Computed values

C₁₆H₁₃Br₄N in P-1 was studied in r2SCAN+rVV10 shifted to the HSE06 gap, where its refractive index at 589 nm (at 37° from a) equals 1.60, its refractive index at 589 nm (at 31° from b) equals 1.98 and its refractive index at 589 nm (at 38° from c) equals 2.27.

EuBi₂S₄ in Pnma was studied in r2SCAN meta-GGA, where its elastic constant (C11) equals 98.0 GPa, its elastic constant (C12) equals 37.6 GPa, its elastic constant (C13) equals 38.7 GPa, its elastic constant (C22) equals 95.7 GPa, its elastic constant (C23) equals 41.6 GPa and its elastic constant (C33) equals 89.4 GPa.

Li₂YNpO₆ in R-3 was studied in r2SCAN meta-GGA, where its volume equals 12.5 Å³ per atom.

Within r2SCAN meta-GGA, Pd₉Pt₂Au in P4/mmm is found to have a formation energy of -0.03 eV per atom.